First-principles data

Task: estimate the ωB97M-V//r2SCAN+rVV10 result for the reaction TiCl* + F* + SiCl4(g) → TiCl2* + SiFCl3(g) at a top Ti atom (originally bonded to 4 O and 2 F) on fluorinated anatase TiO2(101) at 10.3 F/nm² (1.16 nm² cell) (remark: not checked against measurements; a state may be metastable).
Answer: reaction energy of the ligand's uptake -0.16 eV

Q: What does r2SCAN molecular dynamics give for the recoil ejection of AlF from the surface of fluorinated α-Al2O3(1-102), with 8.2 terminal F and 8.2 bridging F per nm² (kick along the outward normal to the group AlF as a whole with ligands that it shared with its neighbours, which has 5 Al-O and 2 F-Al bonds to the surface and whose Al lies 3.19 Å below the highest atom, 1.22 nm² cell at 0 K, one trajectory after a recoil of 21.16 eV)?
A: The maximum restoring force on AlF is 10.47 eV/Å, the outward normal displacement Δz of AlF at the force maximum is 0.800 Å, the polar ejection angle θ of AlF3 at the moment of escape is 36 degrees, the lateral center-of-mass kinetic energy of AlF3 upon detachment from the surface is 0.68 eV, the KE_rot + KE_vib of AlF3 as it clears the surface is 3.13 eV and the slab KE as the AlF3 fragment clears the surface is 4.42 eV.

Task: estimate the r²SCAN result for an O atom (bonded to 2 In and 1 Ga; 2.87 Å from the defect) at interstitial H (charge +1; as a hydroxyl; nearest metals Ga at 2.3 Å, Zn at 2.5 Å, In at 2.7 Å, Ga at 2.7 Å and Zn at 2.8 Å) in amorphous In-Ga-Zn-O (In:Ga:Zn = 2:1:1) (remark: not checked against measurements; a learned potential made the glass; without the cell's charged background, about 0.2 eV higher per unit of positive charge; with the core hole its sign may differ).
Answer: initial-state contribution to the O 1s binding energy shift from the average over O atoms in the defect-free film 0.05 eV and defect-induced initial-state shift in the O 1s binding energy of the same atom 0.04 eV

Task: estimate the r²SCAN result for a Si dangling bond (backed by three O) with added OH near the interface of SiO2 on Si0.75Ge0.25(110) strained to Si (4.3 Å into the amorphous SiO2 from interface 2) (remark: one site in one model; the site was built around H, so may be tight; a lower structure may be missing; not checked against measurements).
Answer: passivation reaction energy (negative if exothermic) exchanging atoms with O2 molecules and H2 molecules (Fermi level at mid-gap of Si0.75Ge0.25) -5.55 eV and passivation reaction energy (negative if exothermic) from H2O, releasing 1/2 H2 (Fermi level at mid-gap of Si0.75Ge0.25) -3.07 eV